Computed values

We ran r2SCAN+SOC on Ag4 In1 Sn1 (space group No. 38) (remark: doubtful: it includes the strain energy of another functional's geometry) and found that its Ag<sub>2</sub>In–Ag<sub>2</sub>Sn mixing energy (Cmcm endmembers as reference) is -6.978 meV atom⁻¹.